| Compound | Case | Theory | Remark | Alloy formation energy referenced to the corresponding Sn2SSe and Pb2SSe sheets [meV per atom] |
|---|---|---|---|---|
| Sn3PbS2Se2 | 2D sheet | DFT-LDA | doubtful | 7.819 |
| SnPb3S2Se2 | sheet | GGA-PBE | doubtful: it includes the strain energy of another functional's geometry | 1.308 |